Computed values

Calculations on SrNiPdSi in P6_3mc, no. 186 with SCAN (remark: doubtful: it includes the strain energy of another functional's geometry) yield a formation enthalpy of -0.61 eV per atom. With PBEsol, we obtain for Na2CdSiSeS3 in P2 a formation enthalpy of -0.87 eV per atom.